Simulation summary

Crystal & Case & Method & Remark & Result \\
\hline
bare Si(111), with adatoms and rest atoms (2×2) & surface Si atom (bonded to 3 Si, and to C of the adsorbate; 1.2 Å below the adsorbate-free surface's top heavy atom) beside reacted acetic acid (inserted into a surface Si-Si bond), coverage 0.65 per nm² & PBEsol ΔSCF on r2SCAN+rVV10 geometries & the real surface's full reconstruction is left out; other products may be lower & core-level Si 2p3/2 binding energy (from the vacuum level of the adsorbate-free surface, calibrated to one measured line) 104.34 eV; core-level Si 2p3/2 binding-energy shift (relative to the substrate's own line) 0.11 eV \\
clean (001)-oriented C54 TiSi₂ surface & surface Si atom (bonded to 2 Si and 4 Ti, and to Se of the adsorbate; level with the adsorbate-free surface's top heavy atom) beside reacted H2Se (split into HSe (on Si and Ti) and H (on Si and Ti)), surface coverage 0.64 nm⁻² & RPBE ΔSCF on r2SCAN+rVV10 geometries & its lab check passed, but had no case like this; the thin slab distorts; the surface is metastable, as it has a lower form; other products may be lower & core-level Si 2p3/2 binding energy (from the Fermi level, calibrated to one measured line) 99.63 eV; core-level Si 2p3/2 binding-energy shift (relative to the substrate's own line) 0.55 eV \\
bare β-Si3N4(10-10) & surface Si atom (bonded to H and 3 N; 0.5 Å above the adsorbate-free surface's top heavy atom) beside reacted SiH4 (split into SiH3 (on N) and H (on Si)), coverage 0.76 per nm² & PBEsol ΔSCF on r2SCAN+rVV10 geometries & its lab check passed, but had no case like this; other products may be lower & core-level Si 2p3/2 binding energy (from the vacuum level of the adsorbate-free surface, calibrated to one measured line) 107.25 eV; core-level Si 2p3/2 binding-energy shift (relative to the substrate's own line) -0.02 eV \\
clean GaN(101̄0) & Si atom (bonded to 3 Cl and Si) of intact adsorbed Si2Cl6, surface coverage 1.01 nm⁻² & r2SCAN ΔSCF on r2SCAN+rVV10 geometries & its lab check passed, but had no case like this; partly dissociated, with a bond stretched by over 18%; at best metastable, as a reacted form is lower & core-level Si 2p3/2 binding energy (from the vacuum level of the adsorbate-free surface, calibrated to one measured line) 107.73 eV \\
chlorine-passivated Si₀.₅Ge₀.₅(100)-2×1 surface (one Cl on each dimer atom) & surface Si atom (bonded to Si and 2 Ge, and to F of the adsorbate; 3.3 Å below the adsorbate-free surface's top heavy atom) beside reacted NF3 (split into FN (on Ge and Si), F (on Si) and F (on Ge)), surface coverage 0.82 nm⁻² & r2SCAN ΔSCF on r2SCAN+rVV10 geometries & one random arrangement of the alloy; other products may be lower & core-level Si 2p3/2 binding energy (from the vacuum level of the adsorbate-free surface, calibrated to one measured line) 106.29 eV; core-level Si 2p3/2 binding-energy shift (relative to the substrate's own line) 0.98 eV; initial-state part of the Si 2p3/2 shift (relative to the substrate's own line) 0.64 eV; final-state (screening) part of the Si 2p3/2 shift (relative to the substrate's own line) 0.34 eV \\
fluorinated (1̄11) surface of monoclinic HfO₂ with 18.3 F atoms per nm² & Si atom (bonded to 4 F) of intact adsorbed SiF4, surface coverage 0.76 nm⁻² & r2SCAN ΔSCF on r2SCAN+rVV10 geometries & its lab check passed, but had no case like this; the surface is metastable, as it has a lower form & core-level Si 2p3/2 binding energy (from the vacuum level of the adsorbate-free surface, calibrated to one measured line) 111.59 eV \\
α-SiO₂(0001) (quartz) with 9.7 geminal Si–OH groups per nm² & Si atom (in Cl5Si2; bonded to 2 Cl and Si, and to O of the surface) of the adsorbed product of the step O-H* + Si2Cl6 → O-Si(SiCl3)Cl2* + HCl (SiCl3 = trichlorosilyl), surface coverage 0.70 nm⁻² & HSE06 ΔSCF on r2SCAN+rVV10 geometries & its lab check passed, but had no case like this; the product may have lower forms & core-level Si 2p3/2 binding energy (from the vacuum level of the adsorbate-free surface, calibrated to one measured line) 108.68 eV; core-level Si 2p3/2 binding-energy shift (relative to the substrate's own line) -0.05 eV \\
Mo(110), with half a layer of O in threefold hollows (2×1) & Si atom (in C8H21N2Si; bonded to H and 2 N, and to O of the surface) of reacted SiH2(NEt2)2 (split into C8H21N2Si (on O) and H (on Mo)), coverage 0.55 per nm² & RPBE ΔSCF on r2SCAN+rVV10 geometries & its lab check passed, but had no case like this; other products may be lower & core-level Si 2p3/2 binding energy (from the Fermi level, calibrated to one measured line) 101.23 eV \\
pristine NiSi(010) in the Pnma setting with b as the smallest lattice parameter & surface Si atom (bonded to 4 Ni, and to S of the adsorbate; level with the adsorbate-free surface's top heavy atom) beside reacted BuSH (split into C4H9S (on Si) and H (on Si)), surface coverage 0.89 nm⁻² & RPBE ΔSCF on r2SCAN+rVV10 geometries & its lab check passed, but had no case like this; the thin slab distorts; the surface is metastable, as it has a lower form; other products may be lower & core-level Si 2p3/2 binding energy (from the Fermi level, calibrated to one measured line) 99.54 eV; core-level Si 2p3/2 binding-energy shift (relative to the substrate's own line) -0.14 eV \\
clean 4H-SiC (112̄0) & surface Si atom (bonded to 3 C, and to S of the adsorbate; 0.1 Å above the adsorbate-free surface's top heavy atom) beside reacted EtSH (split into C2H5S (on Si) and H (on C)), surface coverage 0.93 nm⁻² & r2SCAN ΔSCF on r2SCAN+rVV10 geometries & its lab check passed, but had no case like this; other products may be lower & core-level Si 2p3/2 binding energy (from the vacuum level of the adsorbate-free surface, calibrated to one measured line) 105.45 eV; core-level Si 2p3/2 binding-energy shift (relative to the substrate's own line) -0.09 eV; initial-state part of the Si 2p3/2 shift (relative to the substrate's own line) -0.23 eV; final-state (screening) part of the Si 2p3/2 shift (relative to the substrate's own line) 0.14 eV \\